DFT results

RuW₃N₄ (space group P3m1, no. 156) by WC → density of states within about 0.2 eV of the Fermi energy 0.638 states/eV per atom
TlInSb2 (space group P4/mmm), on the lattice of TlInBi2 by PBEsol → density of states within about 0.2 eV of the Fermi energy 0.468 states/eV per atom, average Fermi velocity 8.182 10⁵ m/s
AlGa₂ScO₆ (space group P4/mmm, no. 123) by PBE → density of states within about 0.2 eV of the Fermi energy 0.628 states/eV per atom
MgSb₂ (space group P2₁/m, no. 11) by PBEsol → density of states within about 0.2 eV of the Fermi energy 0.330 states/eV per atom
tungsten disilicide (WSi₂) (space group P6/mmm, no. 191) by r²SCAN → density of states within about 0.2 eV of the Fermi energy 0.411 states/eV per atom, average Fermi velocity 8.157 10⁵ m/s, ΔE relative to P6222 664.1 meV/atom
NbSrO₃ (space group Pm3̄m, no. 221), at a pressure of 20 GPa by rev-vdW-DF2 → density of states within about 0.2 eV of the Fermi energy 0.209 states/eV per atom
Nb₄TaN₅ (space group C2/m, no. 12) by optB88-vdW → density of states within about 0.2 eV of the Fermi energy 0.405 states/eV per atom
PtPd2NiSi2 (space group P-4m2), +1.5% biaxial strain in the (100) plane by r²SCAN → density of states within about 0.2 eV of the Fermi energy 0.519 states/eV per atom
zinc tin nitride (ZnSnN₂) (space group Ima2, no. 46), constrained to the ZnGeN₂ lattice by LDA (remark: doubtful) → density of states within about 0.2 eV of the Fermi energy 0.116 states/eV per atom
Pt₃Co₃Fe₂ (space group P4̄m2, no. 115), +2.4% [001] uniaxial strain by PBE → density of states within about 0.2 eV of the Fermi energy 0.845 states/eV per atom, DOS spin polarization near EF -59.54 %, highest spin moment of any atom 2.997 μ_B, E_strain 3.635 meV/atom, uniaxial stress (+ tensile, − compressive) 3.849 GPa
In2Cd (space group I4/mmm) by PBE+D4 → density of states within about 0.2 eV of the Fermi energy 0.426 states/eV per atom
GaIn₂N₂Sb (space group P3m1, no. 156) by PBEsol → density of states within about 0.2 eV of the Fermi energy 0.237 states/eV per atom
TiSiTe, 2D sheet, constrained to the ZrSiTe lattice by LDA → density of states within about 0.2 eV of the Fermi energy 0.408 states/eV per atom
SmLaRh2Pt2 (space group Imm2), +3% biaxial strain in the (001) plane, other dimensions held by r²SCAN (remark: doubtful: the cells may be in different spin or electronic states, so their differences needn't come from the stated change) → density of states within about 0.2 eV of the Fermi energy 0.939 states/eV per atom, DOS spin polarization near EF 48.77 %, highest spin moment of any atom 5.604 μ_B
Si3C (space group R3m), -3% uniaxial strain along [1-100] by GFN1-xTB (tight binding) → density of states within about 0.2 eV of the Fermi energy 0.138 states/eV per atom, E_strain 7.566 meV/atom, uniaxial stress (+ tensile, − compressive) -4.770 GPa
Co₂CaSrO₅ (space group Pmmm, no. 47) by LDA+U → density of states within about 0.2 eV of the Fermi energy 0.131 states/eV per atom, DOS spin polarization near EF -43.13 %, highest spin moment of any atom 2.667 μ_B